W2Fe3Co in P63/mmc
functional: r²SCAN with spin–orbit coupling
magnetocrystalline anisotropy K: -7.64 MJ/m³
magnetocrystalline anisotropy energy: -0.91 meV per magnetic atom

Sr2MnSb2 in Pnma
functional: r²SCAN with spin–orbit coupling
magnetocrystalline anisotropy K: 0.0037 MJ/m³
magnetocrystalline anisotropy energy: 0.0037 meV per magnetic atom

EuHI in P4/nmm, no. 129
functional: r²SCAN with spin–orbit coupling
magnetocrystalline anisotropy K: 1.08 MJ/m³
magnetocrystalline anisotropy energy: 0.50 meV per magnetic atom
μ₀H_a: 2.4 T
magnetic hardness parameter: 1.05
theoretical limit of the magnetic energy product (BH)_max: 243 kJ/m³

CaLaFeO4 in I4mm, no. 107
functional: r²SCAN with spin–orbit coupling
magnetocrystalline anisotropy K: 0.064 MJ/m³
magnetocrystalline anisotropy energy: 0.037 meV per magnetic atom

ScTaFeRu in P4mm, no. 99
functional: r²SCAN with spin–orbit coupling
magnetocrystalline anisotropy K: 0.17 MJ/m³
magnetocrystalline anisotropy energy: 0.066 meV per magnetic atom

CoRh5Zn4 in P4/mmm, no. 123
functional: r²SCAN with spin–orbit coupling
magnetocrystalline anisotropy K: -0.44 MJ/m³
magnetocrystalline anisotropy energy: -0.37 meV per magnetic atom

YFePt6 in P4/mmm, no. 123
functional: r²SCAN with spin–orbit coupling
magnetocrystalline anisotropy K: -5.44 MJ/m³
magnetocrystalline anisotropy energy: -4.3 meV per magnetic atom

In2CrVO6 in R3, no. 146
functional: r²SCAN with spin–orbit coupling
magnetocrystalline anisotropy K: -0.17 MJ/m³
magnetocrystalline anisotropy energy: -0.060 meV per magnetic atom

CaGdAlO4 in I4mm, no. 107
functional: r²SCAN with spin–orbit coupling
magnetocrystalline anisotropy K: 0.19 MJ/m³
magnetocrystalline anisotropy energy: 0.095 meV per magnetic atom

MnTaO4 in P2/c, no. 13
functional: r²SCAN with spin–orbit coupling
magnetocrystalline anisotropy K: 0.11 MJ/m³
magnetocrystalline anisotropy energy: 0.044 meV per magnetic atom

LaScNi10 in Pmmm, no. 47
functional: r²SCAN with spin–orbit coupling
magnetocrystalline anisotropy K: 0.22 MJ/m³
magnetocrystalline anisotropy energy: 0.021 meV per magnetic atom
μ₀H_a: 2.0 T
magnetic hardness parameter: 1.94
theoretical limit of the magnetic energy product (BH)_max: 14 kJ/m³

MnNi9Sb2 in P4/mmm, no. 123
functional: r²SCAN with spin–orbit coupling
magnetocrystalline anisotropy K: 0.42 MJ/m³
magnetocrystalline anisotropy energy: 0.19 meV per magnetic atom
μ₀H_a: 2.1 T
magnetic hardness parameter: 1.46
theoretical limit of the magnetic energy product (BH)_max: 49 kJ/m³